Simulation summary

Formula	Theory	Remark	Hopping barrier along the step's foot [eV]
stepped Al(100) surface with a single W adatom at a close-packed step	PBEsol	the same calculation in r2SCAN+rVV10 missed its lab check on barriers; the adatom is metastable, as it's lower once it enters or rearranges the surface; it may sink or react before it hops	0.449